- HfZrO4 (Pc), N on O's site next to Si on Hf's site, polar orthorhombic phase, Hf and Zr in alternate (001) planes, charge +2, at a 4-fold site of O, C1 symmetry, local vibrational mode: the highest of 4, mainly a stretch of O-N: r2SCAN (remark: its lab check passed, but had no case like this) isotopic shift in harmonic frequency on replacing the defect's ¹⁴N with ¹⁵N -16.8 cm^-1, ¹⁶O → ¹⁸O isotope shift of the harmonic frequency for an O atom 1.37 Å from the defect N atom -30.4 cm^-1
- magnesium oxide (Fm$\bar{3}$m), Hf substituting for Mg, q = +1, 1 unpaired spin, defect density 1e20 cm⁻³, without phonon-carrier scattering: PBEsol (partly with r2SCAN force constants) + T-matrix and Boltzmann transport (remark: the same calculation in r2SCAN missed its lab check on dopants that give free carriers; leaves out scattering by the defect's spin or reorientation; the force constants are rough; sensitive to a small gap between the defect's levels) lattice thermal conductivity κ$_{L}$ at 300 K in the mass-only approximation for defect scattering 42.3 W/m·K
- entrance-channel complex of the gas-phase SiH$_{2}$(CH$_{3}$)$_{2}$ + BH$_{3}$ → SiH$_{3}$CH$_{3}$ + BH$_{2}$CH$_{3}$ exchange reaction, in the singlet electronic state: ωB97X-D3(BJ) S − S(separated reactants) at 298 K and 1 bar -135.6 J/(mol K), r(Si–B) for the extra bond linking the two reactants 2.20 Å, Mayer bond order for the additional inter-reactant Si-B bond 0.33, r(H–B) for the extra bond linking the two reactants 1.29 Å, Mayer bond order for the additional inter-reactant H-B bond 0.44, total Hirshfeld charge of the reactant 1 fragment 0.23 e
- hydroxylated bixbyite In$_{2}$O$_{3}$(111) surface with a bridging OH density of 3.4 nm⁻², reaction O-InMe2* + H2O2 → O-InMe(OMe)* + H2O (oxidant's insertion; following O-H* + InMe3 → O-InMe2* + CH4; the grafted In is bonded to one O and one OH of the surface), 1.78 nm² simulation cell: transition-state theory on HSE06-D3(BJ)//r2SCAN+rVV10 (remark: not checked against measurements; a higher saddle may lie on the way; a lower path may exist; other bonds change too; the barrier may be largely the molecule's release from another site) base-10 logarithm of the per-site rate (s⁻¹, per free site) of barrier crossing from the gas at 1 Torr and 300 °C -3.5, base-10 logarithm of the per-site rate (s⁻¹, per free site) of barrier crossing from the gas at 1 Torr and 400 °C -2.9, log k (base 10, s⁻¹) referenced to the adsorbed state, T = 100 °C -11.7, log k (base 10, s⁻¹) referenced to the adsorbed state, T = 200 °C -6.5, log k (base 10, s⁻¹) referenced to the adsorbed state, T = 300 °C -3.2, log k (base 10, s⁻¹) referenced to the adsorbed state, T = 400 °C -0.8
- initially bare rutile SnO2(110), after replacing 2.3 O per nm² by S, reaction O(surface) + H2S(g) → S(surface) + H2O(g), 1.29 nm² cell: r2SCAN+rVV10 (remark: not checked against measurements; sensitive to the slab's thickness) integral reaction energy at this coverage, averaged from zero coverage -0.63 eV, interval-averaged reaction energy (coverage from 1.6/nm² to the current coverage) -0.55 eV
- anatase-type TiO$_{2}$–GeO$_{2}$ superlattice with (100) stacking, 3 and 1 cation planes in turn, stress-free, space group Pmma, the ideal anatase cell's axes: LDA (remark: not checked against measurements) cell length a 3.702 Å, b 3.740 Å, lattice constant c 9.427 Å, formula-unit volume 32.63 Å³
- F⁻ attack on a SiH$_{2}$(GeH$_{3}$)-GeH$_{3}$ cluster representing SiGe with Si–Ge bond rupture in aqueous medium, 2 additional explicit H₂O, etchant at 1 mol L⁻¹, associative reaction path: r2SCAN-D4/SMD//B3LYP-D4 (remark: this method missed its lab check; ωB97M-V's barriers for Ge and SiGe are far above those from measured etch rates) ΔG‡(25 °C, largest rise from reactants or any earlier minimum) 60.3 kJ/mol, log10 of the reaction rate per bond in 1/s from the Eyring equation at 25 °C with 1 M etchant 2.2
- zinc-blende aluminum arsenide, Si substituting for Al paired with Si substituting for Al, defect charge 0, Cs point symmetry: RPBE at r2SCAN's lattice (remark: the defect has a further local mode, which wasn't calculated) average Si–As bond length over 4 neighbors, defect's Si with the shorter nearest-As distance, 64-site supercell, single k-point 2.399 Å, mean distance from Si to 3 As neighbours for the defect's Si with the longer distance to its nearest As, 64-site cell, one k-point 2.410 Å
- adsorbate-free InAs(110), reaction GeH4(g) → GeH3* + H* (dissociative adsorption; GeH3 goes to the In atom and H to the As atom) at two bonded surface atoms (bare In and bare As), 1.57 nm² simulation cell: transition-state theory on r2SCAN+rVV10 (remark: this method missed its lab check on barriers) base-10 logarithm of the per-site rate (s⁻¹, per free site) of barrier crossing from the gas at 1 Torr and 400 °C -3.3, base-10 logarithm of the per-site rate (s⁻¹, per free site) of barrier crossing from the gas at 1 Torr and 550 °C -2.0, base-10 logarithm of the per-site rate (s⁻¹, per free site) of barrier crossing from the gas at 1 Torr and 700 °C -1.0, log k (base 10, s⁻¹) referenced to the adsorbed state, T = 400 °C 3.6, log k (base 10, s⁻¹) referenced to the adsorbed state, T = 550 °C 5.2, log k (base 10, s⁻¹) referenced to the adsorbed state, T = 700 °C 6.4
- zinc-blende GaAs (F-43m), vacancy of Ga next to interstitial H, net spin 1 μB at charge -1 and 0 μB at charge -2: HISS (remark: such values missed their lab check) Franck–Condon relaxation energy in charge state -1 after a vertical transition from charge state -2 0.23 eV, HR factor, q = -1, starting at the q = -2 geometry 17, effective phonon energy at charge -1, -1/-2 configuration coordinate 13 meV, Franck–Condon relaxation energy in charge state -2 after a vertical transition from charge state -1 0.38 eV, HR factor, q = -2, starting at the q = -1 geometry 26, effective phonon energy at charge -2, -1/-2 configuration coordinate 14 meV
- As DB [one Al, one Ga, one In back-bonded] near the Al$_{2}$O$_{3}$/As-terminated In$_{0.5}$Ga$_{0.5}$As(001) interface, 1.1 Å into the In0.5Ga0.5As from interface 1, the upper As-terminated (001) face of In0.5Ga0.5As against Al2O3, total charge 0, reaction: among the atoms of As• + NH3, a step that breaks As-As and N-H and forms As-H and As-N: LC-ωPBE (remark: one path at one site in one model; a more direct path may be much lower; an end point may not be fully relaxed; not checked against measurements) forward barrier height 1.18 eV, reverse barrier 0.55 eV
- uncovered (111) face of copper, Cl atom (bonded to Ge, and to Cu of the surface; one of 2 alike) of intact adsorbed GeCl2, 1.14 nm⁻² coverage: r2SCAN ΔSCF on r2SCAN+rVV10 geometries (remark: not checked against measurements; at best metastable, as a reacted form is lower) Cl 2p3/2 binding energy shift relative to Cl bonded to Ge in gas-phase GeCl$_{2}$ (work function of the adsorbate-free surface added) -2.42 eV, Cl 2p3/2 BE shift, initial-state part (adsorbate-free surface WF added, reference: Cl bonded to Ge in gas-phase GeCl$_{2}$) 0.50 eV, electronic relaxation part of the work-function-corrected chlorine 2p3/2 XPS shift vs. Cl attached to Ge in GeCl$_{2}$ vapour (Φ of the adsorbate-free surface added) -2.92 eV
- the reaction Al(Me-amd)(C2H5)* → Al(C2H5)* + Me-amd* on Al/Cu-terminated θ-CuAl2(101), Me-amd: N,N'-dimethylacetamidinate: rev-vdW-DF2 (remark: DFT didn't follow the whole path) breaking Al-N bond distance at the TS 2.76 Å, abs(ν$_{imag}$) at the TS, rigid slab 87 cm^-1, total net Bader charge of the adsorbed species in the TS geometry -0.30 e, zero-point energy correction to the forward activation energy -0.02 eV
- amorphous In-Ga-Zn-O (In:Ga:Zn = 10:1:1), Ga atom (bonded to 4 O; 3.89 Å from the defect) at an O vacancy (charge +2; the missing O was bonded to 4 In; nearest metals In at 2.1 Å, In at 2.4 Å, In at 2.4 Å, In at 2.7 Å and In at 3.6 Å): LAK on r2SCAN geometries (remark: such values missed their lab check; a learned potential made the glass) ⁷¹Ga quadrupolar coupling constant C_Q -15.5 MHz
- hydroxyl-terminated α-Al$_{2}$O$_{3}$(0001) (15.3 μ-OH/nm²), band of the bend of OH bonded to two Al (the 2nd highest in wavenumber of 4 such; 2 modes per cell) at the reacting site before the step Ru(chd)(CO)3 → Ru(chd)(CO)2* + CO (chd = 1,3-cyclohexadiene), slab model with a cell area of 1.4 nm²: r2SCAN+rVV10 (remark: not checked against measurements) I$_{IR}$ per cell (E ⊥ surface) 16 km/mol
- wurtzite gallium nitride (P6$_{3}$mc), Fe substituting for Ga paired with F substituting for N, lowest formation energy configuration for each q: HSE06 (remark: not checked against measurements) change in charged-state formation energy at E$_{F}$ = VBM, q = +1, hydrostatic ΔV/V = -1.5% 145 meV, change in charged-state formation energy at E$_{F}$ = VBM, q = +1, hydrostatic ΔV/V = +1.5% -145 meV, change in defect formation energy at -2% biaxial strain in the (001) plane for charge state +1, with the Fermi level at the VBM 354 meV, change in defect formation energy at +2% biaxial strain in the (001) plane for charge state +1, with the Fermi level at the VBM -268 meV, formation enthalpy change of the defect in charge state +1 with uniaxial loading along [100] to -1% strain, preferred orientation, Fermi energy at the valence-band edge 92 meV, formation enthalpy change of the defect in charge state +1 with uniaxial loading along [100] to +1% strain, preferred orientation, Fermi energy at the valence-band edge -35 meV
- (0001)-oriented wurtzite-phase ZnO, surface-hydroxylated to 5.6 bridging OH groups/nm², I atom (in I3Sn; bonded to Sn, and to Zn of the surface; one of 2 alike) of the adsorbed product of the step O-H* + SnI4 → O-SnI3* + HI, 0.92 nm⁻² coverage: HSE06 ΔSCF on r2SCAN+rVV10 geometries (remark: its lab check passed, but had no case like this; the slab has an unscreened polarization field; the slab's own field lowers the top's lines by roughly 0.2 eV against the substrate's; the product may have lower forms) I 3d5/2 core-level binding energy (CLBE, from the surface's pre-adsorption vacuum level, aligned to one measured peak) 623.00 eV
- Pt(111) without adsorbates, one impact of a neutral 4 eV Xe atom, impact at 45° to the surface normal on a slab at 0 K, incoming line at perpendicular distances of 1.61 and 0.84 Å from two uppermost Pt atoms: r2SCAN molecular dynamics (remark: one trajectory, not a mean) maximum depth d$_{max}$ of Xe below the topmost host atom (negative above it) -2.18 Å, projectile–Pt d$_{min}$ over the whole run 2.28 Å, max. recoil energy (target Pt atoms) 0.67 eV
- an extra Ar atom in amorphous W2N, in one cell, at the most stable site, with nearby atoms N 2.49, W 2.51, N 2.59, N 2.75, N 2.85, N 2.87, W 2.94, W 3.10, W 3.12, W 3.14 Å away: r2SCAN (remark: a most stable site has a host atom moved to another place, and a lower one may have been missed; a learned potential made the glass) net Bader charge of the argon atom -0.08 e, approx. partial volume V_Ar 16.4 Å³, maximum atomic displacement in the host (occurring for N) 2.35 Å
- InAlP2 (P-4m2), As on In's site, with the pure elements as reservoirs: rev-vdW-DF2 with HSE06 band edges (remark: not checked against measurements) ΔH$_{f}$ (E$_{F}$ = E$_{VBM}$ + E$_{g}$/2) 1.71 eV, stable charge state q at midgap E$_{F}$ 0.00 e
- InGaAs2, recoiling As atom, CuAu-ordered zinc blende structure, bonded to 2 Ga and 2 In, 144-atom cell at 0 K, kicked along [1 -0.03 0.14], 47° from pointing at a bonded neighbour, on a line that passes 1.8 Å from the Ga atom 4.5 Å ahead, one trajectory after a recoil of 11.9 eV: r2SCAN molecular dynamics PKA displacement at t = 678.45 fs 3.14 Å
- BiSbTe3 (P2/m), interstitial Ag, an ordered alloy: r2SCAN+rVV10 with HSE06 band edges (remark: a lower state may be missing; this method missed its lab check) most positive stable charge state 1 e, lower limit of the stable charge states 0.00 e
- amorphous In-Ga-Zn-O (In:Ga:Zn = 4:2:3), O atom (of a hydroxyl; neighbours Zn at 2.10 Å (which has 4 O), In at 2.16 Å (6 O), In at 2.25 Å (6 O); H at 0.989 Å; 0.99 Å from the defect) at interstitial H (charge +1; as a hydroxyl; nearest metals Zn at 2.4 Å, Zn at 2.5 Å, Ga at 2.6 Å, In at 2.7 Å and In at 2.8 Å), broadened by 1 eV, energy scale aligned to the experimental peak of ZnO: LAK with a full core hole on r2SCAN geometries (remark: not checked against measurements; a learned potential made the glass) O K-edge XANES peak cross-section (only peak) 1.20 Mb
- gaseous SbCl2(NHtBu)⁺, doublet, cation of: (tert-butylamido)dichloroantimony: ωB97X-D3(BJ) (remark: the ion is at best metastable) minimum center–ligand bond length r(Sb–Cl) 2.290 Å, largest Sb–Cl separation between centre and ligand 2.297 Å, Sb–N interatomic distance 2.153 Å, chlorine–antimony–chlorine angle 99 °, Cl–Sb–N interatomic angle 89 °